Computed values

According to scalar-relativistic r²SCAN, an isolated pair of neutral Re and Pt atoms (lowest electronic state found, head-on collision, by centre-of-mass energy) (remark: not checked against measurements; lacks spin-orbit coupling, which matters here) has a minimum internuclear distance at a collision energy of 1 eV of 1.823 Å, a minimum internuclear distance at a collision energy of 3 eV of 1.766 Å, a minimum internuclear distance at a collision energy of 10 eV of 1.638 Å, a minimum internuclear distance at a collision energy of 30 eV of 1.458 Å, a minimum internuclear distance at a collision energy of 100 eV of 1.225 Å and a minimum internuclear distance at a collision energy of 300 eV of 1.002 Å.
According to scalar-relativistic r²SCAN, an isolated neutral Sc–Br atom pair (head-on approach along the lowest potential curve found, at the stated c.m. energy) (remark: not checked against measurements) has a minimum internuclear distance at a collision energy of 1000 eV of 0.543 Å and a minimum internuclear distance at a collision energy of 3000 eV of 0.3766 Å.